Computed values

At the one-shot HSE06 on r2SCAN+rVV10 orbitals and geometries level, a free-standing (-101) film of 8 cation layers cut from monoclinic (P21/c) HfO2 (at +1.5% biaxial strain, bare) (remark: not checked against measurements; the k-mesh can miss a band edge) shows a χ (bulk CBM, two-surface average) of 1.51 eV.

According to HSE06 on r2SCAN+rVV10 geometries, a free-standing (100) slab of polar orthorhombic (Pca21) ZrO₂ with 6 cation layers (c as the polar axis, uptake of 2 HF per surface in a 26 Å² cell) (remark: not checked against measurements; sensitive to the arrangement of H; the k-mesh can miss a band edge) has a χ (bulk CBM, two-surface average) of 2.91 eV.

According to HSE06 on r2SCAN+rVV10 geometries, a free-standing (111) slab of polar orthorhombic (Pca21) Hf₀.₅Zr₀.₅O₂ with 2 cation layers (both faces modified, each with 4 × (2 F replacing one O) per 45 Å² cell, Hf and Zr occupying alternate planes, polar along c) (remark: not checked against measurements; it may have no barrier to the lower form; only metastable; the k-mesh can miss a band edge) has an EA (bulk band edge, positive polar face) of 4.93 eV and a depth of the bulk conduction band minimum below the vacuum level of the negative polar face of 5.39 eV.

At the one-shot HSE06 on r2SCAN+rVV10 orbitals and geometries level, a freestanding anatase-phase (I41/amd) TiO₂ nanosheet with (100) faces and 6 cation layers (unpassivated) (remark: not checked against measurements; one-shot gaps come out too wide in this compound; the k-mesh can miss a band edge) shows an electron affinity E_vac − EC (avg. of both sides) of 3.92 eV and a calculated E_gap (counting any surface states) of 4.20 eV.